First-principles data

| Crystal | Space group | System | Functional | Remark | Highest optical phonon frequency at Γ [1/cm] | experiment |
|---|---|---|---|---|---|---|
| SnGe3S2Se2 | R3m | at 6 GPa | r²SCAN | without LO-TO splitting | 273 | - |
| Na3In2GaO6 | No. 12 | using the Ag3In2GaO6 cell parameters | SevenNet-l3i5 (machine-learned potential) | without LO-TO splitting | 574 | - |
| Ba2AuCuP2 | P-6m2 | - | PET-OMat-S (machine-learned potential) | without LO-TO splitting | 201 | - |
| Pd3Hg | No. 139 | using the Pd3In cell parameters | GGA-PBEsol | without LO-TO splitting | 204 | - |
| WRu3Si4 | R3 | +1.5% shear strain between [11-20] and [1-100] | r²SCAN | without LO-TO splitting | 438 | - |
| MgSc2CAs | No. 123 | - | HSE | without LO-TO splitting | 689 | - |
| LaScAl2 | P4/mmm | - | BEEF-vdW | without LO-TO splitting | 252 | - |
| Zn3SSeTe | No. 8 | [001], [010] shear strain component = +2.25% | r²SCAN | without LO-TO splitting | 300 | - |
| BaMg4GeSi2 | P4/mmm | - | GGA-PBEsol | without LO-TO splitting | 393 | - |
| Pb4SnSe3Te2 | No. 160 | - | optB88-vdW | without LO-TO splitting | 141 | - |
| white tin (Sn) | - | +1% uniaxial deformation along [001] | GGA-PBEsol | without LO-TO splitting | 132 | Sn (β-Sn, I41/amd): highest zone-centre phonon = 126.6 cm⁻¹ (Γ5 mode, zero-pressure value of fit to pressure data, Raman spectroscopy) |
| L12 HfPt3 | No. 221 | under biaxial strain of -1.5% in the (001) plane | GGA-PBEsol | without LO-TO splitting | 179 | - |
| NaRhS2 | No. 164 | -1% uniaxial deformation along [11-20] | r²SCAN+D3(BJ)-ATM | without LO-TO splitting | 332 | - |
| In2Ga3AlSb6 | No. 25 | - | PET-MAD-S 1.6 (machine-learned potential) | without LO-TO splitting | 315 | - |
| NaRbK2OI2 | No. 107 | - | r²SCAN+D3(BJ) | without LO-TO splitting | 356 | - |
| InGa2AlAs4 | Amm2 | -3% uniaxial strain along [100] | PET-OMat-S (machine-learned potential) | without LO-TO splitting | 341 | - |